First-principles data

| Crystal | Space group | Case | Method | Electron effective mass m* [mₑ] |
|---|---|---|---|---|
| KLiNb₂O₆ | R3 | - | DFT-PBE | 0.96 |
| beta-NaS | P63/mmc | +3% biaxial strain in the (0001) plane | GLLB-SC | 0.68 |
| Mn2P2S3Se3 | R3 | - | vdW-DF-cx | 1.71 |
| O₅PbSe₂ | P2₁/c | - | PBE+rVV10L | 1.81 |
| Al₆AsSb₅ | Pm | +3% [100] uniaxial strain, lateral dimensions fixed | DFT (LDA) | 0.10 |
| Al2B2N3As | Pmm2 | - | AM05 | 0.30 |
| hexagonal perovskite Cl₃CsMg | - | +1% isotropic strain within the (0001) plane | DFT-r2SCAN | 0.39 |
| AlLaO₈Ta₂ | C2 | (100)-plane biaxial strain: +2%, cell clamped out of plane | DFT-PBE | 1.07 |